Computed values

CdV5C2 (Immm); PET-OMat-S (machine-learned potential); mean atomic volume: 12.2 Å3/atom
SnNi2Pd2Ge (C2/m); SevenNet-0 (machine-learned potential); bulk modulus K: 150 GPa
YLaSi2O7 (C2/m), ordering with C2 symmetry, 67% of pairs unlike; SevenNet-l3i5 (machine-learned potential); E_form: -3.21 eV/atom
B2 CaO, under 6 GPa; HSE06; calculated min. direct gap: 4.831 eV; mh* (harmonic average over directions): 0.700 m_e; vs expt.: CaO (NaCl type, Fm-3m) at ambient pressure: smallest direct gap = 6.88 eV (single crystal, 2 K, direct gap at X point)